{"compound": "Hf3Nb3Pd4Al6", "space_group": "Amm2", "method": "rev-vdW-DF2", "remark": "doubtful: it includes the strain energy of another functional's geometry", "E_mix (ref. Hf3Pd2Al3 and Nb3Pd2Al3, both P-62m) [meV/atom]": 10.55}